[GGA-PBEsol] AlGaMg6 [P4/mmm], neutral antisite gallium on the aluminum sublattice (Ga(Al)), 64-atom supercell, elemental reference states: formation energy = -0.37 eV
[r²SCAN] PtAuAg2 [C2/m]: volume = 16.7 Å³/atom
[r²SCAN] Al3NiCoIrZr3 [P3], neutral antisite iridium on the zirconium sublattice (Ir(Zr)), supercell of 27 atoms: mean outward shift of the defect site's first shell of neighbours = -0.104 Å, largest shift of a host atom = 0.501 Å
[HSE12] Tl5LaTe4 (100) [C2/m], thickness t = 9.9 Å (remark: doubtful: it includes the strain energy of another functional's geometry): surface energy = 0.06 J/m2
[r²SCAN] Cd2Re3Mn3Ge4 [Cmmm]: formation energy = 0.16 eV/atom
[r2SCAN+SOC] Pd13Ag3 [Amm2]: density of states within about 0.4 eV of the Fermi level = 1.328 states/eV per atom
[r²SCAN] WPt5 [Cmmm], (100) surface, 7.8 Å film: work function = 5.38 eV
[GGA-PBEsol] InAg4Au (010) [Cmmm], thickness t = 12.5 Å (remark: doubtful): density of states within about 0.2 eV of the Fermi level = 0.251 states/eV per atom
[HSE] SrBaGeAs2 [P21]: onset of strong absorption (10 per μm) = 1.599 eV, reflectance at 589 nm = 34.52 %, refractive index at 589 nm = 3.582, extinction coefficient at 589 nm = 0.943, refractive index at 193 nm = 1.546, extinction coefficient at 193 nm = 1.988
[LDA] orthorhombic CuSe, iodine at the selenium position (I(Se)) (4-fold site), 1 in every 18 substituted: density of states within about 0.4 eV of the Fermi level = 0.381 states/eV per atom
[SOGGA11] In6N2PAs3 [P1]: calculated gap between filled and empty levels = 0.000 eV
[GGA-PBEsol] Mg2SrF6 [P-31m] (remark: doubtful): hole mass (harmonic mean over directions) = 5.708 m_e